compound & space group & case & functional & remark & result \\
\hline
Al$_{3}$Pd$_{2}$RhHf$_{3}$ & - & film, in (10-10) orientation,, approximately 12 Å thick, indexed in the ordered unit cell, with Pt on the outermost Pd sites & r²SCAN & - & WF 4.1 eV \\
1T-cobalt diselenide & - & two-dimensional (2D) nanosheet, 1 monolayer & r2SCAN+rVV10 & - & ΔE$_{f}$ -0.2 eV per atom \\
Ga$_{2}$In$_{4}$N$_{5}$As & P1 & Si substitutional on Ga ($\mathrm{Si_{Ga}}$) (4-fold site), site fraction 1/4 & DFT-LDA & - & near-Fermi-level density of states (DOS, window half-width ≈ 0.4 eV) 0.137 states/eV per atom \\
Nb$_{5}$Si$_{4}$ & P6$_{3}$/mcm & neutral Nb-site vacancy ($\mathrm{V_{Nb}}$) (7-fold site), calculated in a cell of 36 atoms & HSE & - & near-Fermi-level density of states (DOS, window half-width ≈ 0.4 eV) 0.391 states/eV per atom \\
GaAl6P3As4 & Imm2 & neutral Ga-on-As antisite (site 4 of 4), 28-atom cell & GGA-PBEsol & doubtful: the moment doesn't fit the electron count, so bands are partly filled on this k-mesh & total spin magnetic moment of the cell 1 Bohr magnetons; maximum atom-resolved spin moment 0.172 Bohr magnetons \\
PdCo$_{5}$ & P-3m1 & (10-10)-oriented surface, d$_{slab}$ = 8.8 Å & HISS & doubtful: the cells may be in different spin or electronic states, so their differences needn't come from the stated change & net magnetic moment μ 1.7 μ_B/atom \\
Ga$_{2}$LaSi$_{2}$ & P-3m1 & (10-11)-oriented surface, d$_{slab}$ = 13.0 Å & r2SCAN+SOC & - & near-Fermi-level density of states (DOS, window half-width ≈ 0.2 eV) 0.287 states/eV per atom \\
LiNa$_{2}$PSe$_{4}$ & I-4 & (100)-oriented surface, d$_{slab}$ = 14.2 Å & HSE & - & surface energy 0.2 J/m2 \\
NiBa$_{2}$B$_{2}$O$_{6}$ & C2/m & - & GGA-PBEsol & - & mean atomic volume 12 Å³ per atom \\
CaLa2Ag5Au & Amm2 & - & GGA-PBEsol & - & mean atomic volume 23 Å³ per atom \\
ordered In$_{0.5}$Al$_{1.5}$NAs & P3m1 & (11-20)-oriented surface, d$_{slab}$ = 5.5 Å & GGA-PBEsol & - & average nearest-neighbor distance ⟨d$_{NN}$⟩ 2.096 angstrom; separation of the film's two opposite outermost atomic planes 4.585 angstrom; minimum nearest-neighbour distance 1.803 angstrom \\
InCuCoSc & F-43m & (110)-oriented surface, d$_{slab}$ = 6.6 Å & GGA-PBEsol & - & average nearest-neighbor distance ⟨d$_{NN}$⟩ 2.589 angstrom; separation of the film's two opposite outermost atomic planes 4.559 angstrom; minimum nearest-neighbour distance 2.443 angstrom \\
Zn$_{2}$Ca$_{2}$Sr & I4/mmm & (100)-oriented surface, d$_{slab}$ = 9.8 Å & HSE & doubtful: it includes the strain energy of another functional's geometry & surface energy 0.5 J/m2 \\
TaVC$_{2}$ & C2/m & (100)-oriented surface, d$_{slab}$ = 19.4 Å & GGA-PBEsol & - & surface energy 1.6 J/m2 \\
ordered LaCsSe$_{0.25}$S$_{0.75}$Te & R3m & - & GGA-PBEsol & - & low-frequency dielectric constant 13 \\
CrZnScO$_{4}$ & Imma & - & r²SCAN & - & maximum atom-resolved spin moment 2.800 Bohr magnetons \\
BaIrO3 & P63mc & - & DFT-LDA & - & near-Fermi-level density of states (DOS, window half-width ≈ 0.4 eV) 0.456 states/eV per atom \\
Ga$_{3}$NAsSb & Imm2 & (010)-oriented surface, d$_{slab}$ = 5.9 Å & MACE-MPA-0 (machine-learned potential) & - & surface energy 0.4 J/m2 \\
Sr3NiPtO6 & R-3c & neutral F interstitial, 44-atom cell & HSE & doubtful: the result may owe much to the strain of another method's geometry & calculated largest gap near E$_{F}$ 3.280 eV; calculated energy gap between occupied and unoccupied states 0.157 eV \\
Ag$_{3}$Ti$_{3}$Hf$_{3}$Hg$_{2}$Mg & Cmm2 & - & GGA-PBEsol & - & ρ$_{calc}$ 10.61 g/cm^3; average nearest-neighbor distance ⟨d$_{NN}$⟩ 2.875 angstrom; lattice parameter a 4.293 angstrom; unit-cell edge length b 12.95 angstrom; unit-cell edge length c 8.041 angstrom; mean nearest-neighbour (NN) distance of magnesium for a coordination number of 12 2.969 angstrom \\
AlZn$_{7}$ & C2/m & neutral Al-site vacancy ($\mathrm{V_{Al}}$), calculated in a cell of 32 atoms & HISS & - & near-Fermi-level density of states (DOS, window half-width ≈ 0.4 eV) 0.259 states/eV per atom \\
Ti$_{4}$SiC$_{2}$S & P-6m2 & neutral S-site vacancy ($\mathrm{V_{S}}$), vs. pure elements, 32 atoms/cell & HSE & doubtful: it includes the strain energy of another functional's geometry & E$_{f}$ 3.7 eV \\
CuF$_{3}$ (copper trifluoride) & R-3c & Au substitutional on Cu ($\mathrm{Au_{Cu}}$), site fraction 1/8 & vdW-DF2 & - & substitutional energy 1.3 eV \\
AgIrMoW & Pmma & - & DFT-LDA & - & calculated band gap 0.0 eV \\